Computed values

With r2SCAN, we obtain for Rb$_{2}$NaAgTi$_{2}$O$_{6}$ (space group C2) (+4.5% [001]/[010] shear strain) an energy relative to the unstrained cell of 2.382 meV/atom and a shear stress of 1.169 GPa.

Calculations on ScGaN$_{2}$ (space group P4/mmm) (under biaxial strain of +1% in the (100) plane, other dimensions fixed) with PBEsol yield an energy relative to the unstrained cell of 2.963 meV/atom and a mean in-plane stress, positive in tension of 4.979 GPa.

With MACE-MPA-0 (machine-learned potential), we obtain for Ge$_{5}$SiN$_{8}$ (space group Pm) (uniaxially strained by -0.5% along [010]) an energy relative to the unstrained cell of 0.306 meV/atom and a uniaxial stress, positive in tension of -1.603 GPa.

With MACE-MPA-0 (machine-learned potential), we obtain for LaFeSi (space group P4/nmm) (uniaxially strained by +1% along [110]) an energy relative to the unstrained cell of 0.836 meV/atom and a uniaxial stress, positive in tension of 1.359 GPa.

Calculations on Ta2NbC3 (space group C2/m) (+2.4% uniaxial strain along [001], other dimensions held) with PET-OMat-S (machine-learned potential) yield an energy relative to the unstrained cell of 10.11 meV/atom and a uniaxial stress, positive in tension of 11.71 GPa.

Calculations on MgZnO$_{2}$ (space group P4/mmm) (+2% equibiaxial strain in (001)) with WC yield an energy relative to the unstrained cell of 5.953 meV/atom and a mean in-plane stress, positive in tension of 4.942 GPa.

With PBE, we obtain for Ag$_{2}$InGaS$_{4}$ (space group I$\bar{4}$) (-2.4% strain along [001], no Poisson relaxation) an energy relative to the unstrained cell of 3.187 meV/atom and a uniaxial stress, positive in tension of -1.702 GPa.

With LDA, we obtain for LaRu$_{3}$Si$_{2}$ (space group P6/mmm) (-2.4% equibiaxial strain in (0001)) an energy relative to the unstrained cell of 15.15 meV/atom and a mean in-plane stress, positive in tension of -5.493 GPa.

With CHGNet 0.3.0+D3(BJ) (machine-learned potential), we obtain for cubic cesium lead fluoride (uniaxially strained by +1% along [001]) an energy relative to the unstrained cell of 0.525 meV/atom and a uniaxial stress, positive in tension of 0.711 GPa.

Calculations on Sc$_{2}$InAlN$_{4}$ (space group P4/mmm) (uniaxially strained by -0.5% along [001]) with PET-OMAD-S (machine-learned potential) yield an energy relative to the unstrained cell of 0.240 meV/atom and a uniaxial stress, positive in tension of -1.372 GPa.

Calculations on Ga4TeSeS2 (space group P3m1) (-0.8% biaxial strain in the (0001) plane) with LDA yield an energy relative to the unstrained cell of 1.110 meV/atom and a mean in-plane stress, positive in tension of -0.954 GPa.

With PET-OMat-S (machine-learned potential), we obtain for alpha-quartz silica (space group P3$_{2}$21) (+0.5% equibiaxial strain in (0001)) an energy relative to the unstrained cell of 0.176 meV/atom and a mean in-plane stress, positive in tension of 0.437 GPa.